First-principles data

harmonic transition-state theory on optB88-vdW//rev-vdW-DF2 gives the surface reaction MoCl2(ads) + H(ads) → MoCl(ads) + HCl(ads) on Mo(321) (remark: the same calculation in rev-vdW-DF2 missed its lab check on barriers; the barrier may be far too high, as the path may not begin at the reactant's lowest pose; probably too high; only an estimate, as no saddle converged) a base-10 logarithm of the per-site forward rate constant in s⁻¹ at 200 °C and unit coverages of -14.4, a base-10 logarithm of the per-site forward rate constant in s⁻¹ at 300 °C and unit coverages of -9.2, a base-10 logarithm of the per-site forward rate constant in s⁻¹ at 400 °C and unit coverages of -5.5 and a log10 kb (s⁻¹ per site, unit coverages) at 300 °C of 11.5. DFT (r2SCAN) predicts that B on Ga's site next to F on N's site in wurtzite GaN [P63mc] (charge 0, C3v symmetry, atom: the defect's F, with 1 B, 3 N and 3 Ga as neighbours) has a largest principal self-force constant with all other atoms frozen of 23.5 eV/Å², a second-largest eigenvalue of the single-atom Hessian (all other atoms frozen) of 4.82 eV/Å² and a smallest eigenvalue of the on-site force-constant matrix with all other atoms held fixed of 4.67 eV/Å². harmonic transition-state theory on RPBE//rev-vdW-DF2 gives CCCCC(ads) → CCC(ads) + C2(ads) on TaSi2(10-12) with Si termination (remark: the surface itself rearranges) a log10 of the forward rate constant in s⁻¹ at 200 °C of 3.3, a log10 of the forward rate constant in s⁻¹ at 300 °C of 5.1, a log10 of the forward rate constant in s⁻¹ at 400 °C of 6.4 and a log10 kb (s⁻¹ per site, unit coverages) at 300 °C of 1.7. rev-vdW-DF2//r²SCAN+rVV10 predicts that Mo(C6H6)2 adsorbed on Si(100)-(2×1), with one H on each dimer atom (coverage 0.85 per nm², intact) (remark: not checked against measurements; the gap nearly closes, so it's sensitive to the cell and method) has a binding energy to the surface (negative if bound) of -0.57 eV. HSE06 on r²SCAN geometries predicts that an O atom (bonded to 2 In and 1 Ga; to 2 In, 1 Ga and 1 Zn without the defect; 3.50 Å from the defect) at interstitial H (charge -1; as a hydroxyl; nearest metals Ga at 2.4 Å, Ga at 2.5 Å, In at 2.6 Å, Ga at 2.7 Å and In at 2.9 Å) in amorphous mixed oxide of indium, gallium and zinc in the atomic proportions 1:4:1 (remark: such values missed their lab check; a learned potential made the glass; metals trap two of the electrons, and in HSE06 such forms are almost never as stable as charge +1; includes a lasting rearrangement of the glass) has a ¹⁷O quadrupole coupling C_Q (eQV_zz/h) of 6.33 MHz. B3LYP-D4/C-PCM with 12 explicit outer waters gives the aqueous species TeO2(OH)4²⁻ (octahedral coordination, spin singlet) an average Te–O(oxo) bond length of 1.901 Å, an average tellurium–hydroxide bond distance of 2.018 Å, a mean number of solute–H···OH₂ hydrogen bonds to the outer waters of 3.5 and a mean count of accepted hydrogen bonds from outer-sphere water of 10. rev-vdW-DF2//r²SCAN+rVV10 predicts that the reaction benzotriazole → C6H4N3* + H* (by N-H scission, opening one of the surface's Si-N bonds) on amorphous Si3N4 with surface densities of 4.3 NH2 and 4.3 NH per nm² (lateral cell area: 1.16 nm²) (remark: not checked against measurements; its edge-sharing tetrahedra may be unusually reactive; one patch of a glass that a learned potential made; the slab has a lower form) has a reaction energy before product desorption, relative to the separated reactants of -0.72 eV. DD-PBE0 predicts that one absorbed water molecule (undissociated or split into a hydroxyl pair) in an amorphous oxide with cation ratio In:Ga:Zn = 3:1:1 (at a site beside a void where it rests at charge 0 as two hydroxyls, with O bonded to In at 2.15 Å, In at 2.19 Å, In at 2.23 Å, and O bonded to Ga at 2.14 Å, In at 2.25 Å, In at 2.32 Å) (remark: a learned potential made the glass; not checked against measurements, and a related check on crystals missed; one site in one model) has an energy change on splitting the molecule into two hydroxyl groups of -0.77 eV. dielectric-dependent range-separated hybrid r²SCAN gives interstitial tin within the layer of free-standing single-layer 1T-SnSe2 a stable charge state at midgap Fermi level of 1 e, a most positive thermodynamically stable charge of 2 e and a lowest accessible stable charge state q of 0.00 e. r²SCAN+rVV10 gives a t-HfO2 (101) slab in vacuum (P42/nmc, 5 cation layers) (indexed with a = 3.6 Å, b = 3.6 Å, c = 5.2 Å, coverage of 4 H2O per 45 Å² on each surface) (remark: not checked against measurements; it may have no barrier to the lower form; some molecules are loosely bound and turn easily; sensitive to the arrangement of H; only metastable) an average bond length of OH bonded to 1 cation on the surface with the lower vacuum level of 2.11 Å, an average OH Bader charge on the termination with the lower vacuum level (species bound to 1 cation) of -0.68 e, an average bond length of 2-fold cation-coordinated OH at the termination with the lower vacuum level of 2.17 Å, an avg. Bader charge of 2-fold cation-coordinated OH on the slab face with lower E_vac of -0.69 e, a mean Bader charge of H2O bound to no cations (at the face with the lower vacuum level) of -0.01 e and an average bond length of H2O bonded to 1 cation on the surface with the lower vacuum level of 2.27 Å. HSE06 on r²SCAN geometries predicts that an O atom (bonded to 2 In and 1 Ga; 3.06 Å from the defect) at an O vacancy holding one H (charge -1; as H on metal; the missing O was bonded to 2 In and 2 Ga; nearest metals Ga at 2.0 Å, In at 2.1 Å, In at 2.2 Å, Ga at 2.2 Å and In at 3.5 Å) in amorphous mixed oxide of indium, gallium and zinc in the atomic proportions 3:2:1 (remark: such values missed their lab check; a learned potential made the glass; metals trap two of the electrons, and in HSE06 such forms are almost never as stable as charge +1) has a ¹⁷O quadrupole coupling C_Q (eQV_zz/h) of 5.84 MHz. PBEsol ΔSCF on r²SCAN geometries gives N on O's site next to N on O's site in beta-Ga2O3 [C2/m] (charge 0, on the O site with 3 Ga at 1.84 to 1.94 Å, atom: Ga with 3 O at 1.84 to 1.87 Å and 1 N at 1.94 Å, 1.9 Å from the defect) (remark: such values missed their lab check, which had only other elements) a Ga 2p core-level shift relative to the same site in the perfect crystal of -0.06 eV and a Ga 2p XPS chemical shift vs. the mean of all gallium sites in the defect-free crystal of 0.01 eV. PBEsol on r²SCAN geometries predicts that Cu hopping between interstitial positions in hexagonal VN (vanadium nitride) [P-6m2, hexagonal] (remark: not checked against measurements) has an activation energy for migration in three dimensions of 3.16 eV and a formation energy of the highest transition state for Cu migration, referenced to bulk Cu of 11.85 eV. scalar-relativistic CCSD(T) predicts that a two-atom system of uncharged Si and Sn in free space (pair energy minus the sum of the isolated-atom energies, lowest state found) (remark: not checked against measurements) has an interatomic potential at 0.7 Å of 473.4 eV, an interatomic potential at 0.8 Å of 287.3 eV, an interatomic potential at 0.9 Å of 175.6 eV, an interatomic potential at 1 Å of 110.1 eV, an interatomic potential at 1.1 Å of 70.97 eV and an interatomic potential at 1.2 Å of 46.65 eV. DFT (r2SCAN) predicts that Al_Ga with added F near the a-Al2O3/a-InGaZnO4 interface (6.3 Å deep in a-InGaZnO4, measured from interface 1) (remark: one site in one model; not checked against measurements) has an E_bind of F (isolated-atom reference, positive = stable against loss of the atom), EF at the amorphous InGaZnO4 VBM of 1.62 eV, a binding energy of F relative to a free F atom (positive if bound), Fermi level at midgap of amorphous InGaZnO4 of 2.38 eV and a binding energy of F relative to a free F atom (positive if bound), Fermi level at the CBM of amorphous InGaZnO4 of 3.13 eV. HSE06 on r²SCAN geometries gives an O atom (neighbours Ga at 1.87 Å (which has 4 O), Zn at 1.97 Å (4 O), In at 2.07 Å (4 O); 3.95 Å from the defect) at an O vacancy holding two H (charge +1; as H2; the missing O was bonded to 1 In, 1 Ga and 1 Zn; nearest metals In at 2.1 Å, Zn at 2.4 Å, Zn at 2.9 Å, Ga at 3.0 Å and Ga at 3.2 Å) in amorphous InGaZnO4 (cooled at 3 K/ps) (remark: not checked against measurements; a learned potential made the glass; it may ionize in a larger cell; this form is never the stable one in HSE06) a ¹⁷O a_iso of -62.6 MHz, an oxygen-17 principal hyperfine parameter A of smallest magnitude of -50.5 MHz, a ¹⁷O hyperfine tensor eigenvalue of second-largest magnitude of -50.7 MHz and a ¹⁷O HFC tensor principal value of greatest magnitude of -86.7 MHz.